Calculated properties

Calculations on a phosphorus-on-germanium substitution in ordered Ge0.125Si0.875 (P-42m) (-2.25% biaxial strain in the (001) plane, 1/4 doping) with GGA-PBE yield a calculated energy separation between the highest filled and lowest empty states of 0.000 eV.
Calculations on Al2S3 (Cc) with r²SCAN yield a calculated widest gap in the density of states around E_F of 3.435 eV and a calculated energy separation between the highest filled and lowest empty states of 3.435 eV. Experimentally, Al2S3 (P61) has a band gap of 4.1 eV.
Calculations on the (001) CoNiGeSi surface (P2_1) (13.8 Å slab) with LDA yield an electronic density of states near the Fermi level (within about 0.2 eV) of 0.495 states/eV per atom.
Calculations on neutral silicon on the cobalt site in fluorite-type CoSi2 (Fm-3m) (in the cobalt-rich limit, using a cell of 24 atoms) with TPSS (remark: doubtful: it includes the strain energy of another functional's geometry) yield a formation enthalpy of 3.06 eV.
Calculations on the (001) surface of rock-salt CaSe (Fm-3m) (14.7 Å film) with HSE06@PBE yield a calculated E_g of 3.32 eV. Experimentally, bulk CaSe (NaCl structure, Fm-3m) has a band gap of 3.85 eV (2 K, indirect, X-Gamma).
With PBE+D3(BJ), we obtain for the neutral carbon interstitial in laitakarite (Bi4Se3) (28 atoms per supercell) a calculated energy separation between the highest filled and lowest empty states of 0.000 eV.
Calculations on ordered Sc0.5In0.5N (I4_1/amd) with GGA-PBEsol yield a calculated E_g of 1.57 eV.
Calculations on SnSb2Te4 (R-3m) with rev-vdW-DF2 yield an a-axis lattice constant of 4.370 Å, a lattice parameter c of 41.44 Å, a crystal density of 6.342 g/cc, a mean NN distance of 3.084 Å and an average interlayer distance d of 13.81 Å. As measured, it has a = 4.296, c = 41.546 Å (trigonal, XRD) and a density of 6.493 g/cm³ (trigonal, calculated from lattice parameters).